Simulation summary

## CuAl₂Se₄ [No. 121]
r2SCAN results
volume: 23.3 Å³ per atom

## SrAuSb [No. 187], +1.6% [11-20] uniaxial strain
HSE06 results
density of states within about 0.2 eV of the Fermi level: 0.069 states/eV per atom
energy relative to the unstrained cell: 2.303 meV/atom
uniaxial stress, positive in tension: 1.654 GPa

## MgCdSe₂ [No. 160]
PBEsol results
remark: without LO-TO splitting
top optical phonon: 277 cm⁻¹

## Cr3C [Immm]
HSE06 results
energy of formation: 0.91 eV per atom

## MgHg3Se3Te [Pmm2]
HSE06 results
computed smallest direct gap: 0.417 eV

## LuSi [No. 63], in the HfSi lattice
PBEsol results
remark: without LO-TO splitting
top optical phonon: 434 cm⁻¹

## Co₂HfSi₂ [No. 139], at 2 GPa
WC results
density of states within about 0.2 eV of the Fermi level: 0.497 states/eV per atom

## Hf3ZrSn2C2 [P3m1]
LDA (VWN) results
density of states within about 0.2 eV of the Fermi level: 0.381 states/eV per atom

## Ca₆S₅Se [No. 12], -1% [100] uniaxial strain
GW (G0W0@PBEsol) results
computed smallest direct gap: 4.528 eV

## Sn₃Ge₁₁ [No. 160]
HSE06 results
computed band gap: 0.00 eV

## ZnMoN₂ [No. 194]
PBEsol results
energy of formation: -0.41 eV per atom

## MnFePt₄Ni₄ [No. 10]
OFR2 results
remark: not the ground state
density of states within about 0.4 eV of the Fermi level: 1.156 states/eV per atom
spin polarisation near the Fermi level: -36.98 %
largest spin moment on one atom: 3.490 μB